formula, space group, system, functional, remark, result
trigonal Ta₂C (ditantalum carbide), P3̄m1, "solute Pt atoms, element-rich limits at μi = μi(pure element) or where a vacancy formation energy reaches zero, other compounds neglected", r²SCAN, this method missed its lab check; this route is in doubt, "activation energy for Ta-vacancy-mediated diffusion at equilibrium under Ta-rich conditions, referenced to the most stable site 7.53 eV; Q (V_Ta mechanism, equilibrium, C-rich, from the most stable site) 6.44 eV"
hexagonal TaN (tantalum(III) nitride), P6̄2m, "solute Cr atoms, element-rich limits at μi = μi(pure element) or where a vacancy formation energy reaches zero, other compounds neglected", optB86b-vdW on r²SCAN geometries, the same calculation in r2SCAN missed its lab check; may not be converged with the cell's size; this route is in doubt, "activation energy for Ta-vacancy-mediated diffusion at equilibrium under Ta-rich conditions, referenced to the most stable site 7.10 eV; Q (V_Ta mechanism, equilibrium, N-rich, from the most stable site) 4.42 eV"